{"compound": "NaLi3MnN3", "space_group": "R-3", "method": "r2SCAN + SOC", "MAE per unit volume [MJ/m³]": 0.0095, "MAE [meV per magnetic atom]": 0.0051}
{"compound": "In2BiSb", "space_group": "P-4m2", "method": "r2SCAN+rVV10", "density of states at the Fermi level with spin-orbit coupling [per eV per atom]": 0.03}
{"compound": "platinic sulfate", "space_group": "C2/m, #12", "system": "at 300 K", "method": "r2SCAN+rVV10", "κ_L along a [W/m·K]": 2.1, "lattice thermal conductivity along the b axis [W/m·K]": 0.68, "c-axis lattice thermal conductivity [W/m·K]": 16}
{"compound": "Ca2ZrO4", "space_group": "Pbam, #55", "system": "Ca interstitial (Ca_i), in the growth that favours it most", "method": "r2SCAN with HSE06 band edges", "remark": "further charges may be stable", "formation energy (E_F = E_g/2) [eV]": 0.86}